First-principles data

Task: estimate the r²SCAN on HSE06 geometries result for Ni on the Hf site (Ni<sub>Hf</sub>) in monoclinic hafnium(IV) oxide (P2<sub>1</sub>/c) (charge +2, spin 1, about C1 symmetry, nucleus: O with 3 Hf at 2.02 to 2.18 Å, 2.76 Å from the atom with the most spin) (remark: a lower, rearranged state exists; in a test radical the isotropic part was over 25% off the all-electron value).
Answer: isotropic hyperfine parameter a for ¹⁷O -6.77 MHz and ¹⁷O anisotropic HFCC A<sub>aniso</sub> (A∥ = A<sub>iso</sub> + 2A_aniso) -5.72 MHz

Task: estimate the r²SCAN result for an O atom (bonded to 2 In and 2 Zn; 3.26 Å from the defect) at an O vacancy (charge 0; the missing O was bonded to 1 In, 1 Ga and 2 Zn; nearest metals Ga at 1.8 Å, Zn at 1.9 Å, Zn at 2.4 Å, In at 2.5 Å and In at 3.4 Å) in a-In–Ga–Zn–O with cation ratio In:Ga:Zn = 3:1:2 (remark: not checked against measurements; a learned potential made the glass; with the core hole its sign may differ).
Answer: O 1s BE shift (initial state only) vs. mean O BE of the defect-free film 0.11 eV and O 1s BE shift (initial state only, same atom, defective minus pristine) 0.18 eV

Task: estimate the ωB97X-D3(BJ) result for the transition state of the gas-phase reaction RuCp2 + SiCl(OSiH3)3 → RuCpCl + Si(OSiH3)3(cyclo[CHCHCHCHCH]) (singlet path; second reactant: a molecular model of a chloride; surface modeled: silica).
Answer: d(Si–C) of the forming bond 1.93 Å and Si–C Mayer bond order (forming bond) 0.86

Task: estimate the r²SCAN + harmonic transition-state theory result for the Si dangling bond with one Ge, one O and one Si neighbour near the interface of HfO<sub>2</sub>/SiO<sub>2</sub> on (001)-oriented Si<sub>0.75</sub>Ge<sub>0.25</sub> strained to Si (0.6 Å into the Si0.75Ge0.25 from interface 1, the upper (001) face of Si0.75Ge0.25 against SiO2, total charge 0, reaction: Si-H → H in one of that atom's back bonds) (remark: one path at one site in one model; only H's modes are counted, with one too many at the saddle; no tunnelling; the same calculation in HSE06 missed its lab check).
Answer: KIE (k<sub>H</sub>/k<sub>D</sub>) of the forward reaction at 125 °C 1.3 and KIE (k<sub>H</sub>/k<sub>D</sub>) of the forward reaction at 400 °C 1.2

Q: What does r²SCAN give for an O atom (bonded to 1 In and 3 Zn; 2.96 Å from the defect) at an O vacancy (charge 0; the missing O was bonded to 1 In, 1 Ga and 2 Zn; nearest metals Zn at 1.8 Å, Ga at 1.9 Å, In at 2.0 Å, Zn at 2.5 Å and Zn at 3.7 Å) in a-InGaZnO<sub>4</sub> obtained at a quenching rate of 270 K ps⁻¹ (remark: not checked against measurements; a learned potential made the glass; with the core hole its sign may differ)?
A: The O 1s BE shift (initial state only) vs. mean O BE of the defect-free film is 0.29 eV and the O 1s BE shift (initial state only, same atom, defective minus pristine) is 0.21 eV.

Q: What does HISS give for an O vacancy near the interface of Al2O3 on cation-terminated In0.5Ga0.5As(001) (3.3 Å into the amorphous Al2O3 from interface 2, the lower cation-terminated (001) face of In0.5Ga0.5As against Al2O3, at a site bonded to 3 Al) (remark: one site in one model; a nearby site is lower; a lower state of another sort isn't counted; a lower structure may be missing; the same calculation in HSE06 missed its lab check)?
A: The effective U for charge state +1 is -1.46 eV.

Task: estimate the PBEsol on r²SCAN+rVV10 geometries result for bulk Hf<sub>0.5</sub>Zr<sub>0.5</sub>O<sub>2</sub> in the Pca2_1 phase (ordered alloy, at -1% biaxial strain in its (111) plane) (remark: not checked against measurements).
Answer: optical permittivity normal to (111) 5.3

Task: estimate the CCSD(T)//ωB97X-D3(BJ) result for the gas-phase dissociative electron attachment e⁻ + InMePh → InMe⁻ + Ph (remark: not checked against measurements).
Answer: thermochemical onset at 0 K 1.39 eV